clean Rh(111) surface, loss peak (mostly the umbrella of CH3 bonded to Al) in the infrared difference spectrum (after less before, reacting groups only, field normal to the surface, 20 cm-1 line width) of the step Cl* + AlMe2* → AlMe2Cl (earlier: AlMe2Cl monomer dissociates at its bond to Cl), 1.0 nm² cell | r2SCAN+rVV10 (remark: such values missed their lab check in r2SCAN+rVV10; the product may have lower forms) | harmonic vibrational frequency: 1184 1/cm
a-GaZnO (Ga:Zn = 5:1), O atom (bonded to 3 Ga; to 3 Ga and 1 Zn without the defect; 2.78 Å from the defect) at an O vacancy (charge +2; the missing O was bonded to 3 Ga; nearest metals Ga at 2.0 Å, Ga at 2.1 Å, Ga at 2.7 Å, Ga at 2.7 Å and Zn at 3.2 Å) | r2SCAN (remark: such values missed their lab check; a learned potential made the glass) | electric quadrupole coupling constant C_Q of the O-17 nucleus: 4.47 MHz | electric field gradient asymmetry parameter: 0.50